According to transition-state theory on optB88-vdW//r²SCAN+rVV10 (no better than guessing on published processes), the initial uptake of triethylaluminium after the inhibitor (dimethylamino)trimethylsilane (100 Pa; a full layer wherever it stays) on Mo(110) (clean) vs. a-SiO2 (4.1 OH nm⁻²) (10 Pa precursor partial pressure) (remark: r2SCAN+rVV10 missed its lab check on sticking probabilities; first steps on ideal surfaces, not a film's selectivity; one patch of a glass that a learned potential made; the limits are for a further step that takes 1 s or no time; the slab has a lower form; this approach missed its lab check on selectivity; uptake on Mo(110) may be too high; uptake on SiO2 may be too high) has a lower limit of log10 of the uptake-rate ratio Mo(110)/SiO2 at 250 °C of 13.4 and a log10(uptake rate on Mo(110) / uptake rate on SiO2) at 250 °C, upper limit of 16.2.